DFT results

According to GGA-PBEsol, a (0001) film of Si3N4 (about 7 Å thick) has an electron affinity of 3.89 eV.
At the GGA-PBE level, P substituting for O in InCu3O2 (R-3m) (1 in 8) shows a lattice parameter along the a axis of 5.987 Å, a lattice constant c of 9.950 Å, a ⟨d⟩ from the doped site to its 3 NNs of 2.173 Å and a ΔV_atom/V_atom of 3.067 %.
According to LDA, the (10-10) surface of KAlMo2O8 (P-3m1) (9.7 Å film) has an electron affinity of 6.08 eV.
According to GGA-PBEsol, WTiO4(010) surface (Cmmm, #65) (t_film = 3.4 Å) has a specific surface energy of 1.18 J/m^2.
According to GGA-PBEsol, PdFe3 (Fm-3m) has a mean density of states in a window of roughly ±0.2 eV centred on EF of 0.933 states/eV per atom, a Fermi velocity averaged over the Fermi surface of 2.570 10⁵ m/s, a spin polarisation near the Fermi level of -70.16 % and a maximum atom-resolved spin moment of 2.894 μ_B.
At the GGA-PBEsol level, Sb substituting for Si in YScSi2O7 (C2) (1 in 6) shows a total spin moment per cell of 1 μ_B and a maximum atom-resolved spin moment of 0.213 μ_B.
At the r²SCAN level, neutral antisite Cd on the Te sublattice in zinc-blende cadmium telluride (32-site supercell) shows a calculated width of the largest electronic gap close to EF of 1.081 eV and a calculated highest occupied to lowest unoccupied eigenvalue gap of 0.000 eV. In experiments on undoped CdTe (F-43m), the band gap is 1.45 eV (298 K).
At the LDA level, Ge-site Bi in germanium nitride (I-43d, #220) (16.7% Bi-doped) (remark: doubtful) shows a total spin moment per cell of 0.330 μ_B and a maximum atom-resolved spin moment of 0.063 μ_B.
According to GGA-PBE, sodium lanthanum titanate(100) surface (I-42m, #121) (t_film = 8.2 Å) has an electron affinity of 3.92 eV.
At the GGA-PBEsol level, WC-type tantalum carbide shows a mean density of states in a window of roughly ±0.2 eV centred on EF of 0.805 states/eV per atom and a Fermi velocity averaged over the Fermi surface of 3.766 10⁵ m/s.
At the SevenNet-l3i5+D3(BJ) (machine-learned potential) level, a neutral vacant In site (next to 4 As) in In2Ga4As5Sb (P3m1, #156) (36-atom cell, chemical potentials of the pure elements) shows an E_f of 1.48 eV.
At the MS2 level, a (110)-oriented film of IrAl (thickness ≈ 11 Å) shows a mean density of states in a window of roughly ±0.2 eV centred on EF of 0.320 states/eV per atom.
At the GGA-PBE level, CrReO6 (P21/m, #11) (remark: doubtful) shows a mean density of states in a window of roughly ±0.4 eV centred on EF of 0.261 states/eV per atom.
At the LDA level, GST124 (R3m, #160) shows a mean atomic volume of 29.4 Å^3/atom.
At the GGA-PBEsol level, a neutral vacant S site in manganese sulfide (R-3m, #166) (28-atom supercell, Mn-rich conditions) shows an E_f of 2.01 eV.
At the GGA-PBEsol level, ZrCuSiP (P4/nmm, #129) shows a mean atomic volume of 14.8 Å^3/atom.